Al3GaP4 in P-43m
functional: DFT (PBEsol)
calculated VBM–CBM gap: 1.49 eV

BeS in F-43m, cubic, cell parameters taken from BeSe
functional: HSE06@PBE
calculated minimum direct band gap: 5.652 eV